DFT results

polar Pca2₁ Hf<sub>0.5</sub>Zr<sub>0.5</sub>O<sub>2</sub> containing Dy on 6.25% of cation sites together with compensating O-site vacancies on 1.56% of O sites, zero external stress, single Hf<sub>15</sub>Zr<sub>15</sub>Dy<sub>2</sub>O<sub>63</sub> SQS cell, concerted ferroelectric switching via tetragonal geometry | LDA (remark: not checked against measurements) | switching barrier: 40.0 meV per formula unit | energy of the reversed state relative to the start, with the dopants left in place: 15.8 meV per formula unit | spontaneous polarization (half the charge switched along c): 51.3 μC/cm²
PH* → H* + P* on the Si-terminated PtSi(011) surface (b < a < c setting) | harmonic transition-state theory on optB88-vdW//rev-vdW-DF2 (remark: the same calculation in rev-vdW-DF2 missed its lab check on barriers) | log10 of the forward rate constant in s⁻¹ (200 °C): 7.0 | log10 of the forward rate constant in s⁻¹ (300 °C): 8.0 | log10 of the forward rate constant in s⁻¹ (400 °C): 8.8 | log10 of the backward rate constant in s⁻¹ (300 °C, per site at unit coverages): 6.1
dissociative ionization of gaseous MoBr<sub>2</sub>(CO)<sub>2</sub> to MoBr<sub>2</sub>(CO)⁺ + CO + 2e⁻ by electron impact | B2GP-PLYP-D3(BJ)//ωB97X-D3(BJ) (remark: not checked against measurements) | thermochemical threshold energy at 0 K: 9.93 eV
reaction NiCp(NO)* + O* → Ni(cyclo[CCHCHCHCH])(NO)* + OH* on Ni(111) | harmonic transition-state theory on r2SCAN+rVV10//rev-vdW-DF2 (remark: the same calculation in rev-vdW-DF2 missed its lab check on barriers) | log10 of the forward rate constant in s⁻¹ (200 °C, per site at unit coverages): 3.0 | log10 of the forward rate constant in s⁻¹ (300 °C, per site at unit coverages): 4.6 | log10 of the forward rate constant in s⁻¹ (400 °C, per site at unit coverages): 5.8
HCl adsorbed on bare β-Si3N4(0001), coverage 0.67 per nm², intact | r2SCAN+rVV10 (remark: the surface is metastable, as it has a lower form; at best metastable, as a reacted form is lower in r2SCAN+rVV10) | net Bader charge on the adsorbate: 0.02 e | vacuum level shift on adsorption: -0.59 eV
diamond cubic Si (Fd-3m), Au on Si's site next to interstitial H, charge 0, Cs symmetry, atom: the defect's H, with 1 Si and 1 Au as neighbours | r²SCAN (remark: the ground state's spin is unsure) | single-atom (Einstein) wavenumber (stiffest axis, with all other atoms held): 1563 cm-1 | single-atom (Einstein) wavenumber (middle axis, with all other atoms held): 1012 cm-1 | single-atom (Einstein) wavenumber (softest axis, with all other atoms held): 390 cm-1
short-circuited thin-film capacitor of (001)-oriented P4mm BaTiO<sub>3</sub> contacted by the SrO planes of two SrRuO<sub>3</sub>(001) electrodes, 17 cation planes thick, ending in TiO2, cubic perovskite SrRuO3 strained to fit the film, abrupt single-domain model, with Hf in place of all the outermost cations at its top interface | r2SCAN+rVV10 (remark: not checked against measurements; such voltages were far off in lab checks, mostly with the wrong sign) | built-in voltage (top electron barrier minus bottom, at zero displacement field): -0.03 V
Nb-substituted orthorhombic Pca2_1 Hf<sub>0.5</sub>Zr<sub>0.5</sub>O<sub>2</sub> (Nb on 12.5% of cation sites) compensated by vacancies on 3.12% of cation sites, zero external stress, single Zr<sub>14</sub>Hf<sub>13</sub>Nb<sub>4</sub>O<sub>64</sub> SQS cell, concerted ferroelectric switching by O migration across the cation layers via Pbcm | PBEsol (remark: not checked against measurements) | switching barrier: 148.6 meV per formula unit | energy of the reversed state relative to the start, with the dopants left in place: 1.7 meV per formula unit | spontaneous polarization (half the charge switched along c): 66.7 μC/cm²
O-vacancy defect in amorphous InGaZnO<sub>4</sub>, mean over samples, E<sub>F</sub> = E<sub>CBM</sub>, vs. ½O<sub>2</sub> | HSE06 (relaxed in HSE06) (remark: a learned potential made the glass; not checked against measurements) | formation energy at the most stable site (charge +2): 2.16 eV | formation energy at the most stable site (charge 0): 2.50 eV
isolated neutral Se–Y diatomic system, lowest electronic state found, relative to the separated-atom limit | scalar-relativistic PBE0 (remark: not checked against measurements) | interaction energy (0.7 Å apart): 645.7 eV | interaction energy (0.8 Å apart): 396.3 eV | interaction energy (0.9 Å apart): 255.8 eV | interaction energy (1 Å apart): 169.1 eV | interaction energy (1.1 Å apart): 112.1 eV | interaction energy (1.2 Å apart): 74.51 eV
near-interface N_O plus H in an a-HfO<sub>2</sub>/a-InGaZn<sub>4</sub>O<sub>7</sub> stack, within non-crystalline InGaZn<sub>4</sub>O<sub>7</sub>, 2.7 Å from interface no. 1 | r²SCAN (remark: one site in one model; not checked against measurements) | binding energy (positive if bound) relative to interstitial H 5.8 Å into the amorphous InGaZn4O7 (Fermi level at the CBM of amorphous InGaZn4O7): 1.34 eV
unpassivated Cu<sub>2</sub>O(111) surface, etch step HCl(g) → Cl (on 1 Cu) + H (on 1 O) (HCl splitting its H-Cl bond, starting over Cu and O), simulation box with 1.24 nm² in-plane area | RPBE//r2SCAN+rVV10 (remark: not checked against measurements; the surface is metastable, as it has a lower form) | reaction energy (from the separated reactants to the product): -1.11 eV
a-In–Ga–Zn–O with cation ratio In:Ga:Zn = 3:1:2, O atom (bonded to 3 In; 3.27 Å from the defect) at an O vacancy holding one H (charge -1; as H on metal; the missing O was bonded to 3 In and 1 Zn; nearest metals In at 1.7 Å, In at 2.1 Å, In at 2.5 Å, In at 2.7 Å and Zn at 3.7 Å) | LAK on r2SCAN geometries (remark: such values missed their lab check; a learned potential made the glass; it may ionize in a larger cell; metals trap two of the electrons, and in HSE06 such forms are almost never as stable as charge +1) | quadrupole coupling C_Q of ¹⁷O: 3.92 MHz
V2B3 (Cmcm), r2SCAN structure, axes c < a < b | LAK + Boltzmann transport with a constant relaxation time (remark: the same calculation in r2SCAN missed its lab check on Hall coefficients for a constant mean free path; the mean Hall coefficient's sign depends on the scattering that is assumed) | ordinary weak-field Hall coefficient at 295 K (negative if electron-like) (field along a): -0.626 ×10⁻¹⁰ m³/C | ordinary weak-field Hall coefficient at 295 K (negative if electron-like) (field along b): 0.055 ×10⁻¹⁰ m³/C | ordinary weak-field Hall coefficient at 295 K (negative if electron-like) (field along c): -0.897 ×10⁻¹⁰ m³/C | ordinary weak-field Hall coefficient at 295 K (negative if electron-like) (averaged over directions): -0.489 ×10⁻¹⁰ m³/C
substitutional nitrogen impurity (N_O) in amorphous In-Ga-Zn-O of composition In:Ga:Zn = 1:4:1, former O site (originally 3 × Ga at 1.85/1.90/2.13 Å, 1 × Zn at 2.20 Å), E<sub>F</sub> at CB edge, vs. 1/2 N<sub>2</sub> and 1/2 O<sub>2</sub> | HSE06 (relaxed in HSE06) (remark: a learned potential made the glass; not checked against measurements, and a related check on crystals missed; one site in one model; includes a lasting rearrangement of the glass) | formation energy (charge +1): 5.32 eV
quartz (silicon(IV) oxide) (P3<sub>2</sub>21, #154), C substituting for O, charge +1, spin 1/2, about C1 symmetry, nucleus: Si with 4 O at 1.59 to 1.67 Å, 2.84 Å from the atom with the most spin | HSE06 (remark: this charge is never the stable one; the isotropic part lacks core polarization) | principal ²⁹Si hyperfine value (smallest in size): 3.17 MHz | principal ²⁹Si hyperfine value (middle in size): 3.80 MHz | principal ²⁹Si hyperfine value (largest in size): 5.60 MHz
Al<sub>2</sub>O<sub>3</sub>/4H-SiC(0001), O atom (bonded to 3 Al at 1.78 to 1.81 Å; 1.7 Å into the amorphous Al2O3 from the interface at the C face (000-1) of 4H-SiC) in a stack | r2SCAN ΔSCF on HSE06 geometries (remark: atoms' shifts narrowly missed their lab check; one small model of the interface) | core-level O 1s binding-energy shift (relative to the mean line inside the amorphous Al2O3): 0.25 eV
Si<sub>28</sub>B<sub>6</sub>P<sub>4</sub>O<sub>75</sub> glass (a borophosphosilicate with Si, B and P in the atomic proportions 14:3:2), reaction Si-O + HF → Si-F + H-O of one molecule with one Si-O bond, for one representative 1.61 Å Si–O bond, attacked Si coordinated by 4 O, leaving O by 2 Si, Si–O–Si angle 137° | PBE0-D3(BJ) on r2SCAN+rVV10 geometries (remark: the glass is a bond-switching model; the highest of 2 saddles) | theoretical gap of the cell at Γ (at the transition state): 7.70 eV
electron-impact ion-pair formation from gas-phase BaH<sub>2</sub> giving BaH⁺ and H⁻ | PBE0-D3(BJ)//ωB97X-D3(BJ) (remark: not checked against measurements) | thermochemical threshold energy at 0 K: 6.53 eV
Mo (bcc) sigma-5 (210)[001] symmetric tilt boundary containing S, A = 0.89 nm² per solute | r²SCAN (remark: not checked against measurements) | free-surface segregation energy from a substitutional site in bulk Mo (negative if bound) (solute left where the cleavage finds it): -4.47 eV
HfSiO4 (I41/amd), vacancy of Si, net spin 1 μB at charge -1 and 2 μB at charge -2, in a metastable form at charge -1 | HISS (remark: may be a broken-symmetry spin state; one charge is never the lowest (negative U); the spin is unsure; such values missed their lab check) | vertical emission energy if radiative (electron capture at charge -1): 3.55 eV | vertical photoionization energy (electron release from charge -2): 6.87 eV | vertical emission energy if radiative (hole capture at charge -2): 1.34 eV | vertical photoionization energy (hole release from charge -1): 4.66 eV
gas-phase reaction SnCl3(NEt2) → SnCl3 + NEt2 | a collision-limit estimate on CCSD(T)//PBE0-D3(BJ) (remark: not checked against measurements) | log10 of an upper bound on the high-pressure rate constant in s⁻¹ (200 °C): -8.9 | log10 of an upper bound on the high-pressure rate constant in s⁻¹ (300 °C): -3.9 | log10 of an upper bound on the high-pressure rate constant in s⁻¹ (400 °C): -0.4
isolated neutral Ti–Hg diatomic system, lowest electronic state found, relative to the separated-atom limit | scalar-relativistic LDA (remark: not checked against measurements) | interaction energy (0.3 Å apart): 9846.4 eV | interaction energy (0.35 Å apart): 6588.6 eV | interaction energy (0.4 Å apart): 4513.1 eV | interaction energy (0.45 Å apart): 3179.2 eV | interaction energy (0.5 Å apart): 2306.0 eV | interaction energy (0.6 Å apart): 1286.3 eV
gas-phase dissociative ionization e⁻ + WPhF5 → WPhF4 + F⁺ + 2 e⁻ | r2SCAN-D4//ωB97X-D3(BJ) (remark: not checked against measurements) | thermochemical threshold energy at 0 K: 21.97 eV
Ruddlesden-Popper-type Sr<sub>5</sub>Ti<sub>4</sub>O<sub>13</sub>, (001) film at -0.5% biaxial strain, space group Ccce, the ideal Ruddlesden-Popper cell's axes a ≤ b | r2SCAN+rVV10 (remark: this method missed its lab check; r2SCAN+rVV10 missed a lab check of how strain shifts anatase's soft mode) | soft-mode frequency along a: 68 cm-1 | soft-mode frequency along b: 68 cm-1 | soft-mode frequency along c: 178 cm-1 | soft-mode share of the ionic permittivity along a: 0.12 | soft-mode share of the ionic permittivity along b: 0.12 | soft-mode share of the ionic permittivity along c: 0.16
Al<sub>2</sub>SiO<sub>5</sub> in the amorphous state, reaction Si-O + H2O → Si-OH + H-O of one molecule with one Si-O bond, one 1.61 Å bond screened for low product energy, nearest neighbours 4 O for the attacked Si and 1 Si plus 1 Al for the leaving O, whose bond angle is 113° | r2SCAN on r2SCAN+rVV10 geometries (remark: the same calculation in r2SCAN+rVV10 missed its lab check on reaction energies; a learned potential made the glass; other bonds change too; the search is unsure in glasses with a metal) | reaction energy (from the free gas and the empty glass, negative if favourable): -0.87 eV
amorphous GeS2, one H2 molecule | r2SCAN on r2SCAN+rVV10 geometries (remark: not checked against measurements; a learned potential made the glass; in some cells the top is approximate, as no saddle converged, or one of the path's saddles is unconfirmed, so the barrier may be too low) | barrier to permeation (highest point of the easiest path through the glass, relative to the free gas, median over 5 cells): 0.28 eV | barrier to diffusion (highest point of the easiest path through the glass, relative to the lowest site, median over 5 cells): 0.29 eV
the gas-phase dissociative electron attachment e⁻ + SiCl3(OAc) → SiCl2(OAc) + Cl⁻ | PBE0-D3(BJ)//ωB97X-D3(BJ) (remark: not checked against measurements) | thermochemical threshold energy at 0 K: 1.11 eV
clean TiN(100) slab, C atom (bonded to H, C and N; 3.0 Å above the adsorbate-free surface's top heavy atom) of intact adsorbed imidazole, at a coverage of 0.86/nm² | RPBE ΔSCF on r2SCAN+rVV10 geometries (remark: not checked against measurements; the hole is probably overscreened in this small cell) | core-level C 1s binding-energy shift (relative to C bonded to H, C and N in gaseous imidazole, 1.37 and 1.37 Å from its heavy neighbours, after adding the adsorbate-free surface's work function): -1.89 eV
Ge-O bond breaking by OH⁻(aq) in GeO<sub>2</sub> modeled as a Ge(OH)<sub>3</sub>-OGe(OH)<sub>3</sub> cluster, 3 additional explicit H₂O, etchant at 1 mol L⁻¹, associative reaction path | ωB97M-V/SMD//B3LYP-D4 (remark: this method missed its lab check) | electronic energy of the reactant complex relative to the separated reactants: -114.3 kJ/mol | electronic energy of the first transition state relative to the separated reactants (Ge-O forms and H transfer): -94.9 kJ/mol | electronic energy of the intermediate relative to the separated reactants (adduct): -123.7 kJ/mol | electronic energy of the second transition state relative to the separated reactants (Ge-O breaks): -95.1 kJ/mol | electronic energy of the product complex relative to the separated reactants: -105.3 kJ/mol
freestanding (110)-oriented tetragonal ZrO<sub>2</sub> (P42/nmc) thin film with a thickness of 5 cation layers, indices in the a, b, c = 3.6, 3.6, 5.2 Å setting, adsorbate-free, no symmetry breaking allowed | LDA on r2SCAN+rVV10 geometries (remark: not checked against measurements) | energy of the crystal that it was cut from relative to the bulk monoclinic (P21/c) phase: 54.7 meV per cation
fourth transition state in the aqueous cleavage of the Si-Sn bond of SiH3-SnH3 (a cluster model of SiGeSn) by HF2⁻, 3 further explicit waters, etchant at 1 mol/L, associative path; at this point: H transfer | B3LYP-D4/C-PCM | Si-Sn distance (bond to the leaving group): 4.397 Å | magnitude of the imaginary frequency: 1306 cm-1